Computed values

Q: What does BLYP give for Mg2Zn3S3Se2 (Cm)?
A: The ΔE_mix vs. Cm Zn5S3Se2 and Cm Mg5S3Se2 is 17.77 meV atom⁻¹.